DFT results

Formula, Case, Method, Remark, Result
amorphous SiO2 surface model (OH coverage = 4.1 nm⁻²), "band of the bend of CH bonded to two C and Hf (mixed with the C-C stretch of CH bonded to two C and Hf; the 4th highest in wavenumber of 6 such; 2 modes per cell) at the reacting site after the step O-H* + (O)2Hf(C5H5)(NMe2)* → (O)3Hf(C5H5)* + HNMe2 (earlier: HfCp(NMe2)3 binds at O-H and loses NMe2 as HNMe2, then the grafted group loses NMe2 as HNMe2 to another O-H), 1.5 nm² supercell", PBEsol, "such values missed their lab check in r2SCAN+rVV10; one small patch, and a learned potential made the glass; the product may have lower forms", harmonic wavenumber (intensity-weighted mean) 1010 cm-1
amorphous Si3N4 with 4.3 NH2 and 4.3 NH per nm², "band of the antisymmetric N-H stretch of NH2 bonded to Si (the higher in wavenumber of 2 such; one mode per cell) at the reacting site after the step N-H* + SiMe3(NMe2) → N-SiMe3* + HNMe2, 1.2 nm² cell", PBEsol, "such values missed their lab check in r2SCAN+rVV10; one small patch, and a learned potential made the glass; the product may have lower forms", harmonic wavenumber 3487 cm-1
hydroxylated (-111) face of monoclinic-phase HfO2 with singly coordinated OH at 2.3 nm⁻² and bridging OH at 2.3 nm⁻², "band of the bend of OH bonded to two Hf (the highest in wavenumber of 7 such; one mode per cell) at the reacting site before the step O-H* + O-Hf(OH)3* → (O)2Hf(OH)2* + H2O (earlier: HfCl4 binds at O-H and loses Cl as HCl, then H2O replaces the grafted group's Cl with OH, releasing HCl (three times)), 1.3 nm² supercell", rev-vdW-DF2, such values missed their lab check in r2SCAN+rVV10, harmonic wavenumber 1086 cm-1